{"formula": "amorphous HfO2 with 6.7 OH per nm²", "case": "reaction O-H* + HfCpCl3 → O-Hf(C5H5)Cl2* + HCl (HfCpCl3 = trichloro(cyclopentadienyl)hafnium) at a full inhibitor layer of acetylacetone (enol) (bound by Hacac + OH* → C5H7O2* + H2O; 3.3 per nm²), 1.19 nm² cell, gas at 10 Pa", "xc": "transition-state theory on rev-vdW-DF2//r²SCAN+rVV10", "remark": "not checked against measurements; a surface atom is drawn up, over an unknown barrier; an unconfirmed saddle; one patch of a glass that a learned potential made; with estimated vibrations", "log10 of the site-normalised net rate (s⁻¹) at 150 °C, parallel reactions not considered": -20.3, "log10 of the site-normalised net rate (s⁻¹) at 250 °C, parallel reactions not considered": -17.0, "log10 of the site-normalised net rate (s⁻¹) at 350 °C, parallel reactions not considered": -14.7}